amorphous InGaZnO4 of low density (5.53 g/cm³), O atom (neighbours Ga at 1.85 Å (which has 4 O), Zn at 1.96 Å (4 O), In at 2.18 Å (5 O), Ga at 2.34 Å (4 O); 2.41 Å from the defect) at an O vacancy holding one H (charge +1; as H on metal; the missing O was bonded to 1 In, 1 Ga and 2 Zn; nearest metals Ga at 1.9 Å, Zn at 2.0 Å, In at 2.3 Å, Zn at 2.6 Å and Ga at 3.5 Å) | r2SCAN (remark: not checked against measurements; a learned potential made the glass; without the cell's charged background, about 0.2 eV higher per unit of positive charge; with the core hole its sign may differ) | O 1s XPS binding energy shift (initial-state approximation) referenced to the mean of all O sites in the defect-free film: 0.16 eV | defect-induced initial-state shift in the O 1s binding energy of the same atom: 0.53 eV
a-In–Ga–Zn–O with cation ratio In:Ga:Zn = 1:1:4, O atom (bonded to 3 Zn; 3.36 Å from the defect) at an O vacancy (charge 0; the missing O was bonded to 1 In and 3 Zn; nearest metals Zn at 1.5 Å, Zn at 1.7 Å, In at 1.9 Å, Zn at 2.5 Å and Zn at 3.6 Å) | r2SCAN (remark: not checked against measurements; a learned potential made the glass; with the core hole its sign may differ) | O 1s XPS binding energy shift (initial-state approximation) referenced to the mean of all O sites in the defect-free film: -0.38 eV | defect-induced initial-state shift in the O 1s binding energy of the same atom: -0.04 eV
a-In–Ga–Zn–O with cation ratio In:Ga:Zn = 10:1:1, O atom (bonded to 3 In and 1 Ga; 3.76 Å from the defect) at an O vacancy (charge +2; the missing O was bonded to 3 In and 1 Zn; nearest metals Zn at 2.1 Å, In at 2.2 Å, In at 2.3 Å, In at 2.3 Å and Ga at 3.4 Å) | r2SCAN (remark: not checked against measurements; a learned potential made the glass; without the cell's charged background, about 0.2 eV higher per unit of positive charge; with the core hole its sign may differ) | O 1s XPS binding energy shift (initial-state approximation) referenced to the mean of all O sites in the defect-free film: 0.19 eV | defect-induced initial-state shift in the O 1s binding energy of the same atom: 0.14 eV
a-In–Ga–Zn–O with cation ratio In:Ga:Zn = 4:2:3, O atom (bonded to 2 In and 1 Ga; 2.57 Å from the defect) at interstitial H (charge -1; as H on metal; nearest metals In at 1.8 Å, Zn at 1.8 Å, Ga at 2.8 Å, In at 2.9 Å and Zn at 3.0 Å) | r2SCAN (remark: not checked against measurements; a learned potential made the glass; usually not the lowest form at this charge; without the cell's charged background, about 0.2 eV higher per unit of positive charge; with the core hole its sign may differ) | O 1s XPS binding energy shift (initial-state approximation) referenced to the mean of all O sites in the defect-free film: 0.08 eV | defect-induced initial-state shift in the O 1s binding energy of the same atom: -0.51 eV